Computed values

| crystal | symmetry | case | functional | remark | result |
|---|---|---|---|---|---|
| elementary step CH₂CH* → CH₂* + CH* on the Mo/N termination of β-Mo₂N(001) | - | - | rev-vdW-DF2 | not checked against measurements | reaction energy (each species adsorbed separately) -0.53 eV |
| gas-phase reaction Ir(C5Me5)(C2H4)2 + H2 → IrH(C2H4)2 + C5Me5H | - | - | r2SCAN-D4//PBE0-D3(BJ) | not checked against measurements | reaction enthalpy at 298 K 191.5 kJ/mol |
| bond scission in Al(CH₃)₃* to give Al(CH₃)₂* and CH₃* on Al-terminated θ-CuAl₂(001) with a pre-existing acac adlayer of 2.2 ligands per nm² | - | 1.83 nm² cell, acac: acetylacetonate | r2SCAN+rVV10//rev-vdW-DF2 | the same calculation in rev-vdW-DF2 missed its lab check on clean surfaces' barriers; the layer has a lower arrangement that the search missed; the layer rearranges into a higher form than its reference, and a lower one may exist; the barrier may be too low, as DFT didn't follow the whole path; getting through the layer probably has a higher barrier | activation barrier from the adsorbed reactant 0.82 eV; energy of the transition state relative to the gas-phase reactant 0.33 eV |
| H at an interstitial site in low-density amorphous InGaZnO₄, ρ = 4.75 g cm⁻³ | - | S7 (168-atom structural model) | HISS + transition-state theory with r2SCAN prefactors | a learned potential made the glass; the activation energy is too high, to judge by measurements | log10 of the defect's diffusivity in cm²/s (charge +1, at 100 °C) -23.6; log10 of the defect's diffusivity in cm²/s (charge +1, at 200 °C) -18.9; log10 of the defect's diffusivity in cm²/s (charge +1, at 300 °C) -15.8; log10 of the defect's diffusivity in cm²/s (charge +1, at 400 °C) -13.7 |
| HfCp2Me2 adsorbed on bare Mo(110) | - | coverage 0.89 per nm², intact | r2SCAN+rVV10 | partly dissociated, with a bond stretched by over 18%; at best metastable, as a reacted form is lower in r2SCAN+rVV10 | deformation energy of the surface 0.31 eV; deformation energy of the adsorbate 7.15 eV; interaction energy of the deformed adsorbate and surface -10.24 eV; nonlocal dispersion term of the adsorption energy -1.28 eV |
| SiH2Br2 adsorbed on Si-terminated C49-TiSi2(021) (axes a < c < b) | - | - | detailed balance with unit sticking on optB88-vdW//rev-vdW-DF2 | the same calculation in rev-vdW-DF2 missed its lab check on binding energies; some starts fell apart, so it may be short-lived | log10 of the desorption rate constant in s⁻¹ (200 °C) 11.7; log10 of the desorption rate constant in s⁻¹ (300 °C) 12.4; log10 of the desorption rate constant in s⁻¹ (400 °C) 12.9 |
| α-aluminum trifluoride | R-3c | oxygen incorporated on the fluorine sublattice, chemical potentials referenced to the elemental phases | r2SCAN with HSE06 band edges | not checked against measurements | formation energy with Fermi level in mid gap 3.76 eV; most stable charge with Fermi level in mid gap -1 e |
| Mo-Al compound MoAl₅ | P6₃22 | r2SCAN-relaxed structure | PBEsol | - | ballistic conductance per area (across the (0001) plane) 0.275 ×10¹⁵ S/m²; ballistic conductance per area (across the (10-10) plane) 0.309 ×10¹⁵ S/m²; ballistic conductance per area (across the (11-20) plane) 0.314 ×10¹⁵ S/m²; ballistic conductance per area (across the (10-11) plane) 0.296 ×10¹⁵ S/m² |
| lead tantalum selenide PbTaSe₂ | P-6m2 | r2SCAN-relaxed structure | HSE06 + Boltzmann transport with a constant mean free path | the same calculation in r2SCAN missed its lab check; the lattice has imaginary phonons at 295 K in one or more functionals; a component's sign depends on the scattering that is assumed; so anisotropic that a polycrystal's value can lie far from the mean | ordinary weak-field Hall coefficient at 295 K (negative if electron-like) (field along a) 5.20 ×10⁻¹⁰ m³/C; ordinary weak-field Hall coefficient at 295 K (negative if electron-like) (field along c) 3.05 ×10⁻¹⁰ m³/C; ordinary weak-field Hall coefficient at 295 K (negative if electron-like) (averaged over directions) 4.48 ×10⁻¹⁰ m³/C |
| AlCl₃ adsorbate on a fluorinated m-HfO₂(-111) slab, 18.3 F atoms/nm² | - | molecular adsorption, coverage 0.76 nm⁻² | RPBE-D3//r2SCAN+rVV10 | not checked against measurements; counts from the monomer, though the vapour can be largely dimers; the surface is metastable, as it has a lower form; a bond of the surface opens | adsorption energy (negative if bound) -1.22 eV |
| gas-phase reaction GaFCl2 → GaCl2 + F | - | - | ωB97M(2)//PBE0-D3(BJ) | not checked against measurements | bond dissociation enthalpy at 298 K 506.5 kJ/mol |
| amorphous indium-zinc oxide (1:5 In:Zn) | - | In atom (with a share of the trapped electrons; neighbours O at 2.13, 2.14, 2.14 and 2.21 Å; nearest metal Zn at 2.66 Å; 2.18 Å from the defect) at an O vacancy (charge 0; the missing O was bonded to 1 In and 3 Zn; nearest metals Zn at 1.6 Å, Zn at 1.7 Å, In at 2.2 Å, Zn at 2.6 Å and Zn at 3.1 Å) | LAK ΔSCF on r2SCAN geometries | not checked against measurements; a learned potential made the glass | core-level In 3d binding-energy shift (relative to its element's mean in the defect-free film) -0.32 eV |